Calculated properties

Calculations on Ag2HgSiSe2Te2 (Cm) (Cm order with 50% unlike pairs) with TM (remark: doubtful: it includes the strain energy of another functional's geometry) yield a ΔE vs. Fmm2 order of -1.863 meV per atom. With BLYP, we obtain for AgLaSeTe (R-3m) (remark: doubtful: it includes the strain energy of another functional's geometry) a ΔH_f of -1.2 eV/atom. With rev-vdW-DF2, we obtain for Zr2S3Se (Pm) a wavenumber of the lowest-lying optical phonon at the Brillouin zone centre (negative if imaginary) of 68.96 cm⁻¹. With PBEsol, we obtain for CdMg3RbP3 (Pmm2) (same cell size and shape as CsMg3CdP3) a Hill shear modulus of 13.00 GPa, an E_Hill of 33.64 GPa, a Voigt-Reuss-Hill Poisson ratio ν_VRH of 0.294, a speed of sound (longitudinal, polycrystalline) of 3.816 km s⁻¹ and a speed of sound (shear waves, polycrystal) of 2.060 km s⁻¹.